| formula | space group | system | method | remark | result |
|---|---|---|---|---|---|
| BaB2HfO6 | #148 | - | DFT (r2SCAN) | - | calculated band-gap energy 5.4 eV |
| iron titanium telluride FeTi2Te4 | #12 | - | hybrid DFT (HSE06) | - | calculated band-gap energy 0.0 eV |
| SnV2S2Se4 | #12 | - | r²SCAN+D3(BJ) | - | formation energy from the elements -0.6 eV atom⁻¹ |
| barium ruthenium oxide Ba2Ru2O7 | #227 | - | SCAN | - | mean density of states in a window of roughly ±0.4 eV centred on EF 0.849 states/eV per atom |
| intermetallic CoW | #221 | - | DFT-PBEsol | not the ground state | net magnetization 0.8 μB/atom |
| intermetallic FeRh2In | #123 | - | PET-OMat-S (machine-learned potential) | - | volume 15 Å^3/atom |
| V4CrMn3 | P4/mmm | - | PET-OMat-S (machine-learned potential) | without LO-TO splitting | maximum zone-center phonon frequency (no LO-TO splitting) 363 cm-1 |
| intermetallic ZrPt3 | #139 | keeping the ZrAl3 lattice | LDA (VWN) | - | mean density of states in a window of roughly ±0.2 eV centred on EF 0.506 states/eV per atom; average vF 4.423 10⁵ m/s |
| intermetallic Pd2Ni | #139 | AFM stacking of FM (101) layers | DFT (r2SCAN) | doubtful: the cells may differ in a second way, such as a distortion that only some of them made, so their differences needn't come from the stated change | mean density of states in a window of roughly ±0.4 eV centred on EF 0.974 states/eV per atom; highest spin moment of any atom 1.110 μB; energy with respect to the ferromagnetically initialized state 74.52 meV per Ni atom |
| intermetallic Ti4CoNiAl5 | #6 | biaxial ε∥ = -2%, (010) plane | DFT (r2SCAN) | - | lattice parameter a 6.663 Å; lattice parameter b 3.019 Å; c 8.193 Å; density ρ 4.487 g/cm3; mean nearest-neighbour distance 2.473 Å; minimum first-shell coordination distance d_min of Ni 2.413 Å |
| intermetallic Rh4CuNiAl6 | #12 | - | MACE-MPA-0 (machine-learned potential) | - | formation energy from the elements -0.9 eV atom⁻¹ |
| titanium chromium manganese oxide TiCr2MnO8 | #8 | - | hybrid DFT (HSE06) | - | highest spin moment of any atom 2.635 μB |